formula; symmetry; case; functional; mean distance to the nearest neighbour [Å]; mean distance from the Sn site to its 6 nearest neighbours [Å]
Sn₄Se₃Te; No. 166; in the unit cell of Pb₄Se₃Te; GGA-PBEsol; 3.076; 3.094